DFT results

We ran rev-vdW-DF2 on the band of the Hf-O stretch of OH bonded to Hf (mixed with the motion of the slab's own bonds; Hf-O stretch of O bonded to Hf and Si; 2 modes per cell) at the reacting site after the step O-Hf(C5H5)2Cl* + H2O → O-Hf(C5H5)2(OH)* + HCl (earlier: HfCp2Cl2 binds at O-H and loses Cl as HCl) on SiO₂(101) (α-cristobalite, 4.9 single silanols/nm²) (1.6 nm² cell) (remark: not checked against measurements; the product may have lower forms; less sure, as it couples to atoms that were held) and found that its absolute IR intensity A per cell (E-field perpendicular to the surface) is 5.7 km/mol.